First-principles data

Task: estimate the rev-vdW-DF2 result for Pd in place of one Ru atom in the top plane of the Ru(10-10) surface.
Answer: height h of Pd above the top atoms of the bare surface 0.11 Å, deviation of the palladium atom from the regular lattice position 0.11 Å, Pd–Ru NN distance 2.67 Å, Pd Bader charge -0.27 e and maximum host-atom displacement 0.03 Å